formula; symmetry; case; method; remark; defect formation energy [eV]
intermetallic In₉Sn₂Bi; P4/mmm, no. 123; neutral Bi-on-Sn antisite, 24-atom supercell, referenced to the pure elements; HSE; doubtful: it includes the strain energy of another functional's geometry; -0.03
Ga4BAs5; I-4; neutral As vacancy (next to 4 Ga), 40-atom cell, from the pure elements; mBEEF; doubtful: it includes the strain energy of another functional's geometry; 3.50
La5Ir2Sb; Fmmm; neutral La vacancy (3-fold site), 32-atom cell, from the pure elements; r²SCAN+D3(BJ)-ATM; -; 1.84
In₇GaSe₆S₂; P3m1, no. 156; neutral S vacancy (site 2 of 2), 48-atom supercell, referenced to the pure elements; PET-OMat-S+D3(BJ) (machine-learned potential); -; 2.61
UPdSn; P63/mmc; neutral U vacancy, 36-atom cell, from the pure elements; SOGGA11; doubtful: it includes the strain energy of another functional's geometry; 0.05
Mn2Fe3Ni3; P4mm; neutral Ni vacancy (next to 4 Fe, 4 Mn and 4 Ni), 32-atom cell, from the pure elements; r²SCAN+rVV10; doubtful: it includes the strain energy of another functional's geometry; 2.30
YScCTe; P6₃mc, no. 186; neutral Te vacancy, 32-atom supercell, referenced to the pure elements; AM05; doubtful: it includes the strain energy of another functional's geometry; 2.73
Sb6Se4Te5; P-1; neutral Se vacancy (6-fold site), 30-atom cell, from the pure elements; r²SCAN+D3(BJ); -; 1.70
intermetallic ScV₂Ga₄; I4/mmm, no. 139; neutral Ga-on-Sc antisite, 28-atom supercell, referenced to the pure elements; GGA-PBEsol; -; 2.88
intermetallic Mg₅Al₉; R-3m, no. 166; neutral Mg-on-Al antisite (site 1 of 3), supercell of 56 atoms, under magnesium-rich conditions; PET-OMAD-S (machine-learned potential); -; 0.27
La₂SeF₂Cl₂; R-3m, no. 166; neutral La vacancy, 28-atom supercell, referenced to the pure elements; DFT-LDA; doubtful: it includes the strain energy of another functional's geometry; 10.08
magnesium cadmium mercury telluride Mg₂Cd₃HgTe₆; P3m1, no. 156; neutral Cd vacancy (site 1 of 3), 36-atom supercell, referenced to the pure elements; PET-OMAD-S (machine-learned potential); -; 2.27
WMo5Al2; P-4m2; neutral Mo vacancy (site 1 of 2), 32-atom cell, from the pure elements; r²SCAN; -; 3.63
intermetallic Ba₂Ga₃Al; Fmmm, no. 69; neutral Ba self-interstitial, 24-atom supercell, referenced to the pure elements; MS1; doubtful: it includes the strain energy of another functional's geometry; 1.70
intermetallic NbPd₆Zn; P4/mmm, no. 123; neutral Nb vacancy, 32-atom supercell, referenced to the pure elements; GGA-PBEsol; -; 3.92
magnesium gold phosphide MgAuP; P3m1, no. 156; neutral Mg-on-Au antisite (3-fold site), 24-atom supercell, referenced to the pure elements; GGA-PBEsol; -; -0.56
intermetallic Sr₂CaZn₉; C2/m, no. 12; neutral Sr vacancy, 36-atom supercell, referenced to the pure elements; r²SCAN+rVV10; -; 1.53
InAs (indium(III) arsenide); P4₂/mnm, no. 136; neutral H interstitial, supercell of 32 atoms, under indium-rich conditions; AM05; doubtful: it includes the strain energy of another functional's geometry; 1.00
lead cadmium telluride PbCd₂Te₃; Pmn2₁, no. 31; neutral Cd-on-Te antisite (next to 1 Cd and 3 Pb), 24-atom supercell, referenced to the pure elements; GGA-PBEsol; -; 1.73
intermetallic Y₂IrPt₃Al₄; P-4m2, no. 115; neutral Al vacancy (site 2 of 3), 40-atom supercell, referenced to the pure elements; r²SCAN+SOC; doubtful: it includes the strain energy of another functional's geometry; 2.59
intermetallic Nb₁₃Au₃; Amm2, no. 38; neutral Au vacancy (next to 3 Au and 11 Nb), supercell of 32 atoms, under niobium-rich conditions; MS1; doubtful: it includes the strain energy of another functional's geometry; 2.34
SnGe₂Si₅; Pmm2, no. 25; neutral Si vacancy (next to 2 Ge and 2 Si), 32-atom supercell, referenced to the pure elements; GGA-PBEsol; -; 2.70
TaRh2; P63/mmc; neutral Ta vacancy, 36-atom cell, Rh-rich; r²SCAN+SOC; doubtful: it includes the strain energy of another functional's geometry; -1.13
β-tellurium monoiodide; C2/m, no. 12; neutral I-on-Te antisite (3-fold site), supercell of 24 atoms, under iodine-rich conditions; r²SCAN+D4+SOC; doubtful: it includes the strain energy of another functional's geometry; 0.35